Hf2NiPt [P21/m] by r2SCAN meta-GGA => nearest-neighbour bond length d(Hf–Ni) 2.68 angstrom, nearest-neighbour bond length d(Hf–Pt) 2.73 angstrom